Computed values

Calculations on Se on the Si site in Ag2SiSe3 (P21/c, no. 14) (in the growth that favours it most) with r²SCAN with HSE06 band edges (remark: further charges may be stable) yield a formation energy with Fermi level at valence band top (charge 0) of 1.16 eV, a formation energy with Fermi level at valence band top (charge -1) of 2.15 eV and a formation energy with Fermi level at valence band top (charge -2) of 3.24 eV.

Calculations on the (112) surface of tetragonal Rb2TeI6 (P4/mnc) (ending in half a plane of I over half a plane of I and I, from the bulk band edges) with r²SCAN+rVV10 yield an electron affinity of 4.53 eV.